Calculated properties

Crystal; Symmetry; Functional; Remark; Formation energy from the elements [eV atom⁻¹]
AgCuNiAl; F-43m; GGA-PBE; -; -0.1
Cd2SSe; P3m1; GGA-PBEsol; -; -0.6
InScN2; R-3m, rhombohedral; SevenNet-l3i5 (machine-learned potential); -; -0.8
ZnMgSSe; P3m1, trigonal; r²SCAN; doubtful: it includes the strain energy of another functional's geometry; -1.2
FeHo2Se4; Fd-3m, cubic; GGA-PBE; -; -1.6
InB2N3; P-6m2, hexagonal; LDA; doubtful: it includes the strain energy of another functional's geometry; 0.8
Mn3S2Te; P3m1, trigonal; SevenNet-0 (machine-learned potential); not the ground state; -0.4
cubic MoLiCsO4; -; RPBE; -; -2.2
NiZr6Te2; P-62m, hexagonal; SevenNet-0 (machine-learned potential); -; -0.6
Zr6C5N; C2/m; optB88-vdW; doubtful: it includes the strain energy of another functional's geometry; -1.2
Ga4P3F3; C2, monoclinic; PBEsol+D3(BJ); doubtful: it includes the strain energy of another functional's geometry; -1.0
Ni4Au5Sn3; P3m1; PW91; doubtful: it includes the strain energy of another functional's geometry; 0.0